When a-SiO2/largely crystalline HfO2 with a dipole layer of mixed oxide, 50% Dy plus 50% Lu is calculated with DFT (r2SCAN) (remark: a learned potential made the glass), the change in threshold voltage is -0.386 V, the Δt (thickness added to the stack) is 2.453 Å and the per-cation energy referenced to the corresponding crystalline oxide is 0.058 eV. When a-SiO2/largely crystalline HfO2 with a dipole layer of mixed oxide, 75% B plus 25% La is calculated with DFT (r2SCAN) (remark: a learned potential made the glass), the change in threshold voltage is -0.348 V, the Δt (thickness added to the stack) is 2.352 Å and the per-cation energy referenced to the corresponding crystalline oxide is -0.151 eV. We ran DFT (r2SCAN) on a-SiO2/largely crystalline HfO2 with a dipole layer of mixed oxide, 75% V plus 25% Ge (remark: a learned potential made the glass) and found that its change in threshold voltage is -0.283 V, its Δt (thickness added to the stack) is 3.466 Å and its per-cation energy referenced to the corresponding crystalline oxide is -0.073 eV. When amorphous SiO2/largely crystalline HfO2 with an oxide layer of 75% Al and 25% Ba is calculated with DFT (r2SCAN) (remark: a learned potential made the glass), the change in threshold voltage is -0.430 V, the Δt (thickness added to the stack) is 2.224 Å and the per-cation energy referenced to the corresponding crystalline oxide is -0.260 eV. We ran DFT (r2SCAN) on a-SiO2/largely crystalline HfO2 with a dipole layer of mixed oxide, 50% Nb plus 50% W (remark: a learned potential made the glass) and found that its change in threshold voltage is -0.251 V, its Δt (thickness added to the stack) is 3.891 Å and its per-cation energy referenced to the corresponding crystalline oxide is 0.114 eV. When a-SiO2/largely crystalline HfO2 with a dipole layer of mixed oxide, 50% Ca plus 50% Na is calculated with DFT (r2SCAN) (remark: a learned potential made the glass), the change in threshold voltage is -1.185 V, the Δt (thickness added to the stack) is 1.787 Å and the per-cation energy referenced to the corresponding crystalline oxide is -0.980 eV. We ran DFT (r2SCAN) on amorphous SiO2/largely crystalline HfO2 with an oxide layer of 50% Gd and 50% Sm, at 3.6×10¹⁴ cations/cm² (remark: a learned potential made the glass; this method failed its lab check) and found that its change in threshold voltage is -0.301 V, its Δt (thickness added to the stack) is 1.365 Å and its per-cation energy referenced to the corresponding crystalline oxide is -0.285 eV. When a-SiO2/largely crystalline HfO2 with a dipole layer of mixed oxide, 50% Li plus 50% Ta is calculated with DFT (r2SCAN) (remark: a learned potential made the glass), the change in threshold voltage is -0.584 V, the Δt (thickness added to the stack) is 2.127 Å and the per-cation energy referenced to the corresponding crystalline oxide is -0.300 eV. When amorphous SiO2/largely crystalline HfO2 with an oxide layer of 75% Rb and 25% Ge is calculated with DFT (r2SCAN) (remark: a learned potential made the glass), the change in threshold voltage is -1.638 V, the Δt (thickness added to the stack) is 2.855 Å and the per-cation energy referenced to the corresponding crystalline oxide is -1.586 eV. When amorphous SiO2/largely crystalline HfO2 with an oxide layer of 75% Y and 25% B is calculated with DFT (r2SCAN) (remark: a learned potential made the glass), the change in threshold voltage is -0.289 V, the Δt (thickness added to the stack) is 2.427 Å and the per-cation energy referenced to the corresponding crystalline oxide is -0.055 eV. We ran DFT (r2SCAN) on a-SiO2/largely crystalline HfO2 with a dipole layer of mixed oxide, 75% La plus 25% P (remark: a learned potential made the glass) and found that its change in threshold voltage is -0.515 V, its Δt (thickness added to the stack) is 3.163 Å and its per-cation energy referenced to the corresponding crystalline oxide is -0.787 eV. We ran DFT (r2SCAN) on amorphous SiO2/largely crystalline HfO2 with an oxide layer of 50% Dy and 50% Pr (remark: a learned potential made the glass) and found that its change in threshold voltage is -0.549 V, its Δt (thickness added to the stack) is 2.633 Å and its per-cation energy referenced to the corresponding crystalline oxide is -0.267 eV. We ran DFT (r2SCAN) on amorphous SiO2/largely crystalline HfO2 with an oxide layer of 50% B and 50% Ce (remark: a learned potential made the glass) and found that its change in threshold voltage is -0.518 V, its Δt (thickness added to the stack) is 2.612 Å and its per-cation energy referenced to the corresponding crystalline oxide is 0.366 eV. When a-SiO2/largely crystalline HfO2 with a dipole layer of mixed oxide, 50% Dy plus 50% Mg is calculated with DFT (r2SCAN) (remark: a learned potential made the glass), the change in threshold voltage is -0.388 V, the Δt (thickness added to the stack) is 2.020 Å and the per-cation energy referenced to the corresponding crystalline oxide is 0.028 eV. When a-SiO2/largely crystalline HfO2 with a dipole layer of mixed oxide, 50% Nb plus 50% Tl is calculated with DFT (r2SCAN) (remark: a learned potential made the glass), the change in threshold voltage is -0.577 V, the Δt (thickness added to the stack) is 3.098 Å and the per-cation energy referenced to the corresponding crystalline oxide is -0.525 eV. When a-SiO2/largely crystalline HfO2 with a dipole layer of mixed oxide, 50% Tb plus 50% Ti is calculated with DFT (r2SCAN) (remark: a learned potential made the glass), the change in threshold voltage is -0.234 V, the Δt (thickness added to the stack) is 2.512 Å and the per-cation energy referenced to the corresponding crystalline oxide is -0.095 eV. When amorphous SiO2/largely crystalline HfO2 with an oxide layer of 50% C and 50% Gd is calculated with DFT (r2SCAN) (remark: a learned potential made the glass), the change in threshold voltage is -0.530 V, the Δt (thickness added to the stack) is 3.189 Å and the per-cation energy referenced to the corresponding crystalline oxide is -0.198 eV. We ran DFT (r2SCAN) on a-SiO2/largely crystalline HfO2 with a dipole layer of mixed oxide, 50% Lu plus 50% Pm (remark: a learned potential made the glass) and found that its change in threshold voltage is -0.480 V, its Δt (thickness added to the stack) is 2.574 Å and its per-cation energy referenced to the corresponding crystalline oxide is -0.069 eV. We ran DFT (r2SCAN) on a-SiO2/largely crystalline HfO2 with a dipole layer of mixed oxide, 50% La plus 50% Mg (remark: a learned potential made the glass) and found that its change in threshold voltage is -0.512 V, its Δt (thickness added to the stack) is 2.192 Å and its per-cation energy referenced to the corresponding crystalline oxide is -0.258 eV. We ran DFT (r2SCAN) on a-SiO2/largely crystalline HfO2 with a dipole layer of mixed oxide, 75% Ta plus 25% Mg (remark: a learned potential made the glass) and found that its change in threshold voltage is -0.148 V, its Δt (thickness added to the stack) is 2.886 Å and its per-cation energy referenced to the corresponding crystalline oxide is 0.144 eV. When amorphous SiO2/largely crystalline HfO2 with an oxide layer of 50% Ba and 50% Sc is calculated with DFT (r2SCAN) (remark: a learned potential made the glass), the change in threshold voltage is -0.880 V, the Δt (thickness added to the stack) is 2.596 Å and the per-cation energy referenced to the corresponding crystalline oxide is -0.772 eV. When a-SiO2/largely crystalline HfO2 with a dipole layer of mixed oxide, 75% Sn plus 25% Ti is calculated with DFT (r2SCAN) (remark: a learned potential made the glass), the change in threshold voltage is -0.177 V, the Δt (thickness added to the stack) is 2.682 Å and the per-cation energy referenced to the corresponding crystalline oxide is 0.621 eV. When a-SiO2/largely crystalline HfO2 with a dipole layer of mixed oxide, 50% Cs plus 50% Sc is calculated with DFT (r2SCAN) (remark: a learned potential made the glass), the change in threshold voltage is -1.004 V, the Δt (thickness added to the stack) is 3.021 Å and the per-cation energy referenced to the corresponding crystalline oxide is -0.905 eV. When amorphous SiO2/largely crystalline HfO2 with an oxide layer of 75% Sc and 25% V is calculated with DFT (r2SCAN) (remark: a learned potential made the glass), the change in threshold voltage is -0.195 V, the Δt (thickness added to the stack) is 2.513 Å and the per-cation energy referenced to the corresponding crystalline oxide is 0.119 eV. When amorphous SiO2/largely crystalline HfO2 with an oxide layer of 75% Ga and 25% C is calculated with DFT (r2SCAN) (remark: a learned potential made the glass), the change in threshold voltage is 0.051 V, the Δt (thickness added to the stack) is 2.433 Å and the per-cation energy referenced to the corresponding crystalline oxide is 0.231 eV. When a-SiO2/largely crystalline HfO2 with a dipole layer of mixed oxide, 75% Sc plus 25% Bi is calculated with DFT (r2SCAN) (remark: a learned potential made the glass), the change in threshold voltage is -0.292 V, the Δt (thickness added to the stack) is 2.372 Å and the per-cation energy referenced to the corresponding crystalline oxide is 0.053 eV. We ran DFT (r2SCAN) on a-SiO2/largely crystalline HfO2 with a dipole layer of mixed oxide, 50% In plus 50% Sc (remark: a learned potential made the glass) and found that its change in threshold voltage is -0.080 V, its Δt (thickness added to the stack) is 2.234 Å and its per-cation energy referenced to the corresponding crystalline oxide is 0.315 eV. When a-SiO2/largely crystalline HfO2 with a dipole layer of mixed oxide, 75% Be plus 25% Sr is calculated with DFT (r2SCAN) (remark: a learned potential made the glass), the change in threshold voltage is -0.321 V, the Δt (thickness added to the stack) is 1.427 Å and the per-cation energy referenced to the corresponding crystalline oxide is -0.064 eV. We ran DFT (r2SCAN) on a-SiO2/largely crystalline HfO2 with a dipole layer of mixed oxide, 50% Ta plus 50% V (remark: a learned potential made the glass) and found that its change in threshold voltage is -0.324 V, its Δt (thickness added to the stack) is 3.477 Å and its per-cation energy referenced to the corresponding crystalline oxide is -0.038 eV. When amorphous SiO2/largely crystalline HfO2 with an oxide layer of 50% Ce and 50% Gd is calculated with DFT (r2SCAN) (remark: a learned potential made the glass), the change in threshold voltage is -0.372 V, the Δt (thickness added to the stack) is 2.835 Å and the per-cation energy referenced to the corresponding crystalline oxide is 0.133 eV. When an a-SiO2/largely crystalline HfO2 stack with a dipole layer of CaO_x is calculated with DFT (r2SCAN) (remark: a learned potential made the glass), the change in threshold voltage is -0.842 V, the Δt (thickness added to the stack) is 2.055 Å and the per-cation energy referenced to the corresponding crystalline oxide is -0.651 eV. When amorphous SiO2/largely crystalline HfO2 with an oxide layer of 75% Ti and 25% Pr is calculated with DFT (r2SCAN) (remark: a learned potential made the glass), the change in threshold voltage is -0.144 V, the Δt (thickness added to the stack) is 2.545 Å and the per-cation energy referenced to the corresponding crystalline oxide is -0.035 eV.